DFT results

amorphous Zr67Ti21Hf12 oxide | r2SCAN+rVV10 (remark: a learned potential made the glass) | Cahill-Pohl minimum thermal conductivity at room temperature: 1.1 W/m-K | κ_min (Cahill-Pohl, high-T limit): 1.3 W/m-K | longitudinal sound velocity: 5.94 km s⁻¹ | vT: 3.05 km s⁻¹
(SnO2)0.779(MgO)0.195(Ga2O3)0.026 glass | r2SCAN+rVV10 (remark: a learned potential made the glass; this method failed its lab check; its conductivities tend to be low) | Allen-Feldman thermal conductivity at room temperature: 0.836 W/m-K | thermal diffusivity at room temperature: 0.336 mm²/s